We ran r²SCAN+rVV10 on NaBi2US6 (R3) and found that its field gradient Vzz (Na) is 0.31 ×10²¹ V/m², its field gradient's asymmetry (Na) is 0.00, its quadrupole coupling size (Na) is 0.782 MHz and its highest NQR line (Na) is 0.391 MHz.
When Mo4V3Ta2 (C2/m) is calculated with r²SCAN, the mean Bader basin volume (Ta) is 16.9 Å³, the mean Bader basin volume (V) is 11.6 Å³ and the mean Bader basin volume (Mo) is 17.4 Å³.
We ran r²SCAN on KTP-type potassium germanyl phosphate and found that its hole mass (along c) is 2.2 m_e and its hole mass (along b) is 23 m_e.
We ran r²SCAN+rVV10 on PdVTe2 (Pmna) and found that its field gradient Vzz (Pd) is 3.07 ×10²¹ V/m², its field gradient's asymmetry (Pd) is 0.15, its quadrupole coupling size (Pd) is 49.1 MHz, its highest NQR line (Pd) is 14.6 MHz, its field gradient Vzz (V) is -1.79 ×10²¹ V/m² and its field gradient's asymmetry (V) is 0.05.
We ran r²SCAN+rVV10 on K3PoS2 (P-62m) and found that its volume is 35.5 Å³/atom.
We ran r²SCAN on Cu2Pd2Sb (R-3m) and found that its unscreened plasma energy of free electrons is 6.86 eV, its least unscreened plasma energy over polarisations is 5.79 eV, its lowest plasmon is 13.29 eV, its plasmonic quality −ε1/ε2 at 633 nm is 0.70, its sunlight absorbed by an opaque piece is 34 % and its daylight through a 10 nm film is 46 %.
We ran r²SCAN on BiGa2Ca (P4/mmm) and found that its reflectance (450 nm) is 74 %, its reflectance (550 nm) is 75 %, its reflectance (633 nm) is 75 % and its reflectance (650 nm) is 74 %.
We ran r²SCAN on Li3As (lithium arsenide) (P63/mmc) and found that its electron density of states mass is 0.49 m_e, its effective density of conduction states at 300 K is 8.7e+18 per cm³, its distance to the next conduction band is 3.97 eV, its hole mass is 0.94 m_e, its hole density of states mass is 1.8 m_e and its effective density of valence states at 300 K is 6e+19 per cm³.